Calculated properties

We ran r2SCAN+rVV10 on C<sub>12</sub>H<sub>8</sub>CdI<sub>2</sub>N<sub>4</sub>O (No. 4) and found that its electron mass (at 16° from the normal to the ab plane) is 1.7 m_e, its electron mass (at 16° from a) is 6.5 m_e and its electron mass (along b) is 38 m_e. When RbTaOI4 (C2) is calculated with r2SCAN+rVV10, the electron mass (at 10° from c) is 0.71 m_e, the electron mass (along b) is 4.0 m_e and the electron mass (at 10° from the normal to the bc plane) is 4.9 m_e. When Gd<sub>3</sub>Si<sub>2</sub>O<sub>8</sub>Br (No. 46) is calculated with r2SCAN, the electron mass (along b) is 28 m_e. We ran r2SCAN+rVV10 on LiTl<sub>2</sub>PSe<sub>4</sub> (No. 82) and found that its electron mass (in the ab plane) is 1.2 m_e and its electron mass (along c) is 0.57 m_e.